| formula | space group | system | method | E_form [eV] |
|---|---|---|---|---|
| barium lanthanum oxide Ba3LaO4 | C2/m, No. 12 | neutral N interstitial, 32-atom simulation cell, with respect to the elemental phases | PBEsol | 0.48 |